InZrPd$_{2}$ (P4/mmm) | DFT-PBEsol | ρ(300 K): 67.5 μΩ-cm
CaMgPt2Al (I-4m2) | WC | density of states within about 0.2 eV of the Fermi energy: 0.398 states/eV per atom
Sr$_{2}$Mg$_{2}$Pt$_{2}$Si$_{3}$Ge (C2) | DFT-r2SCAN (remark: doubtful) | density of states within about 0.2 eV of the Fermi energy: 0.355 states/eV per atom
Ta8AlGaGe2 (P422) | r²SCAN+SOC | E$_{f}$: -0.34 eV per atom
CsBaAs (P4/nmm) | PET-OMat-S+D3(BJ) (machine-learned potential) | C$_{44}$: 3.97 GPa | Poisson's ratio (Voigt–Reuss–Hill average): 0.335 | longitudinal wave velocity of the polycrystalline aggregate: 2.453 km s⁻¹ | polycrystalline shear wave velocity: 1.223 km s⁻¹ | Debye temperature (elastic): 114.5 K
Ca4ClF7 (Pm) | DFT-PBEsol | ε$_{s}$: 8.8
ZrOTe (P4/nmm) | PET-OMAD-S (machine-learned potential) | cell volume per atom: 19.1 Å³ per atom
V$_{5}$RhZn$_{2}$ (P$\bar{4}$m2) | DFT-PBEsol | C$_{33}$: 372.5 GPa | C$_{44}$: 64.35 GPa | Poisson's ratio (Voigt–Reuss–Hill average): 0.323 | longitudinal wave velocity of the polycrystalline aggregate: 6.213 km s⁻¹ | polycrystalline shear wave velocity: 3.174 km s⁻¹ | Debye temperature (elastic): 450.8 K
KCa2InI6 (R3) | DFT-r2SCAN | CBM effective mass: 0.82 m₀
ScTi$_{2}$N$_{3}$ (P$\bar{3}$m1) | AM05 | cell volume per atom: 9.8 Å³ per atom
Cu$_{2}$HgPbSSe$_{3}$ (Cm) | OFR2 | cell volume per atom: 24.3 Å³ per atom
YFe2Ga2C (P4/mmm) | DFT (LDA) | cell volume per atom: 12.9 Å³ per atom